Relaxed structures from a DFT study of the aqueous cleavage of the Si-O bond of SiF3-OHf(OH)3 (a cluster model of a silicate of Hf) by H3PO4; 3 further explicit waters

They can include metastable forms and fragments. Learned potentials proposed many of the starting structures.

The reactants' complex (3 F, 12 H, 1 Hf, 11 O, 1 P and 1 Si atoms, singlet), relaxed in B3LYP-D4 in a continuum of water:
29
pbc="F F F"
O 2.016 -0.957 -0.352
Hf 0.318 -0.593 1.059
O -0.633 0.42 -0.676
O 1.087 -1.739 2.426
O -1.531 -0.376 1.94
Si -3.031 0.06 1.939
F -3.775 -0.258 3.312
F -3.91 -0.666 0.817
F -3.258 1.619 1.691
O 3.071 1.188 -1.569
P 2.07 2.476 -1.731
O 1.885 3.001 -0.24
O 0.796 1.864 -2.251
O 2.734 3.547 -2.526
O -0.466 -2.434 -0.036
O -2.411 -1.448 -1.608
O 1.155 1.195 1.503
H 2.435 -0.181 -0.816
H 3.963 1.418 -1.256
H 1.426 -2.412 3.021
H -0.078 0.978 -1.32
H 1.566 2.304 0.422
H 1.928 -1.668 -1.007
H -1.232 -2.258 -0.644
H -0.706 -3.196 0.516
H -2.603 -1.727 -2.517
H -3.272 -1.36 -1.165
H 1.759 1.291 2.254
H -1.303 -0.088 -1.186

The products' complex (3 F, 12 H, 1 Hf, 11 O, 1 P and 1 Si atoms, singlet), relaxed in B3LYP-D4 in a continuum of water:
29
pbc="F F F"
O 0.983 0.257 1.343
Hf 0.632 2.184 0.291
O 0.109 1.167 -1.577
O 2.565 2.117 -0.129
O -1.492 1.705 0.775
Si 0.524 -2.605 -1.506
F 1.174 -1.159 -2.182
F -0.102 -4.028 -0.783
F 1.834 -2.704 -0.536
O -0.792 -1.711 -0.976
P -1.657 -1.676 0.352
O -2.505 -3.036 0.337
O -2.64 -0.545 0.244
O -0.725 -1.648 1.537
O 0.759 2.926 2.383
O 0.536 -3.285 -3.013
O 0.252 3.997 -0.279
H 0.305 -0.498 1.462
H -1.937 -3.81 0.156
H 3.2 1.393 -0.042
H -0.828 1.118 -1.833
H -1.968 0.826 0.571
H 1.864 -0.144 1.293
H 0.668 2.319 3.138
H 0.36 3.774 2.639
H -1.867 2.059 1.596
H 0.215 -4.198 -3.04
H 0.02 4.919 -0.423
H 0.513 0.285 -1.797

An intermediate (3 F, 12 H, 1 Hf, 11 O, 1 P and 1 Si atoms, singlet), relaxed in B3LYP-D4 in a continuum of water:
29
pbc="F F F"
O -1.927 -0.006 -2.493
Hf -1.139 0.396 -0.764
O -2.854 1.834 -0.4
O -0.674 1.155 1.292
O 0.477 -0.712 -0.723
Si 1.788 -1.593 -0.313
F 0.903 -3.082 -0.451
F 2.054 -1.987 1.256
F 2.801 -2.184 -1.455
O 1.85 1.22 1.672
P 2.734 1.221 0.445
O 4.237 1.621 0.865
O 2.368 2.225 -0.627
O 2.877 -0.213 -0.157
O -1.367 -3.327 0.934
O -0.017 2.139 -1.401
O -2.368 -1.032 0.351
H -1.992 -1.946 0.612
H -3.689 1.799 -0.894
H -1.113 0.731 2.045
H -3.04 2.242 0.461
H 4.603 1.067 1.575
H -2.454 -0.121 -3.289
H -0.501 -3.311 0.463
H -1.148 -3.414 1.875
H 0.332 1.188 1.495
H -0.422 3.02 -1.387
H -3.299 -1.149 0.104
H 0.978 2.218 -1.091

An intermediate (3 F, 12 H, 1 Hf, 11 O, 1 P and 1 Si atoms, singlet), relaxed in B3LYP-D4 in a continuum of water:
29
pbc="F F F"
O -2.638 -0.633 -1.147
Hf -1.638 0.743 0.305
O -0.243 1.934 1.483
O -0.305 1.351 -1.399
O -0.14 -0.888 0.28
Si 1.011 -1.694 1.383
F 0.204 -0.997 2.619
F 0.631 -3.112 0.656
F 1.944 -2.54 2.491
O 2.229 1.596 1.001
P 2.662 0.486 0.078
O 4.258 0.455 -0.041
O 2.347 -0.91 0.774
O 2.144 0.52 -1.33
O -0.561 -1.915 -2.229
O -2.666 0.206 1.857
O -2.808 2.225 -0.314
H -2.019 -1.178 -1.705
H 0.767 1.828 1.303
H 0.663 1.045 -1.422
H -0.371 1.971 2.444
H -0.136 -1.518 -3.007
H -3.295 -0.233 -1.74
H -0.545 -2.873 -2.38
H -0.337 2.263 -1.724
H -0.09 -1.288 -0.621
H -3.062 -0.068 2.689
H -2.731 2.759 -1.116
H 4.723 0.465 0.813

The reactants' complex (3 F, 12 H, 1 Hf, 11 O, 1 P and 1 Si atoms, singlet), relaxed in B3LYP-D4 in a continuum of water:
29
pbc="F F F"
O 2.491 0.656 -1.466
Hf 1.768 0.865 0.635
O -0.035 1.512 -0.561
O 3.475 0.179 1.375
O 0.503 0.652 2.246
Si -0.834 0.48 3.033
F -0.914 1.393 4.338
F -2.142 0.879 2.197
F -1.102 -1.002 3.552
O -3.553 -0.455 0.019
P -2.311 -1.181 -0.694
O -3.06 -2.256 -1.606
O -1.442 -1.823 0.351
O -1.628 -0.241 -1.654
O 1.053 -1.222 0.188
O 0.776 -0.68 -2.931
O 2.196 2.793 0.823
H 1.86 0.17 -2.092
H -3.293 0.051 0.811
H 3.838 -0.709 1.488
H -0.551 2.264 -0.232
H -3.517 -2.958 -1.112
H 3.37 0.264 -1.586
H 1.371 -1.639 -0.627
H 0.072 -1.472 0.269
H -0.12 -0.581 -2.524
H 0.675 -0.406 -3.855
H 1.738 3.61 0.585
H -0.683 0.859 -0.97

The reactants' complex (3 F, 12 H, 1 Hf, 11 O, 1 P and 1 Si atoms, singlet), relaxed in B3LYP-D4 in a continuum of water:
29
pbc="F F F"
O 2.531 0.491 -1.393
Hf 1.716 0.865 0.654
O -0.053 1.42 -0.612
O 3.393 0.336 1.49
O 0.408 0.741 2.242
Si -0.965 0.735 2.984
F -1.336 -0.662 3.653
F -2.22 1.103 2.057
F -1.037 1.793 4.176
O -3.562 -0.408 -0.054
P -2.325 -1.239 -0.652
O -3.081 -2.367 -1.49
O -1.514 -1.808 0.478
O -1.577 -0.413 -1.667
O 1 -1.25 0.347
O 0.871 -0.988 -2.792
O 2.063 2.836 0.656
H 1.927 -0.05 -1.998
H -3.305 0.168 0.69
H 4.271 0.065 1.772
H -0.657 0.736 -1.038
H -3.567 -3.018 -0.955
H 3.418 0.1 -1.45
H 1.326 -1.721 -0.435
H 0.015 -1.482 0.425
H 0.813 -0.83 -3.746
H -0.042 -0.843 -2.441
H 1.469 3.522 0.324
H 0.02 2.169 -1.223

An intermediate (3 F, 12 H, 1 Hf, 11 O, 1 P and 1 Si atoms, singlet), relaxed in B3LYP-D4 in a continuum of water:
29
pbc="F F F"
O 0.137 1.286 -2.637
Hf -1.048 1.147 -0.754
O -1.913 0.465 1.093
O -1.83 2.953 -0.793
O 0.694 1.485 0.071
Si 2.298 1.193 0.237
F 2.289 1.42 1.911
F 2.472 0.937 -1.505
F 3.332 2.454 0.071
O -0.128 -2.592 0.814
P 0.26 -2.088 2.177
O -0.416 -0.817 2.637
O 1.838 -1.949 2.315
O -0.052 -3.282 3.199
O -0.767 -1.031 -1.099
O 2.884 -0.364 0.482
O -2.757 0.614 -2.131
H 1.095 1.134 -2.429
H -2.825 0.138 1.142
H -2.613 3.392 -1.147
H 0.05 -3.047 4.137
H -1.318 -0.09 1.751
H -0.092 0.762 -3.422
H -0.509 -1.651 -0.325
H -2.837 -0.232 -2.601
H -0.274 -1.319 -1.883
H 3.047 -0.865 -0.331
H -3.27 1.275 -2.624
H 2.257 -1.33 1.642

An intermediate (3 F, 12 H, 1 Hf, 11 O, 1 P and 1 Si atoms, singlet), relaxed in B3LYP-D4 in a continuum of water:
29
pbc="F F F"
O 0.024 1.318 -2.613
Hf -1.087 1.175 -0.686
O -1.885 0.496 1.188
O -1.872 2.979 -0.705
O 0.687 1.513 0.073
Si 2.295 1.216 0.174
F 2.356 1.439 1.846
F 2.399 0.965 -1.576
F 3.327 2.472 -0.031
O -0.02 -2.534 0.844
P 0.334 -2.043 2.224
O -0.428 -0.838 2.718
O 1.904 -1.819 2.346
O 0.083 -3.183 3.321
O -0.802 -1.002 -1.037
O 2.879 -0.346 0.39
O -2.841 0.625 -1.995
H 0.989 1.164 -2.44
H -2.817 0.25 1.297
H -2.661 3.428 -1.033
H 0.518 -4.03 3.125
H -1.299 -0.082 1.836
H -0.234 0.793 -3.388
H -0.486 -1.61 -0.275
H -2.932 -0.225 -2.458
H -0.348 -1.285 -1.845
H 2.992 -0.851 -0.429
H -3.373 1.28 -2.476
H 2.299 -1.267 1.605
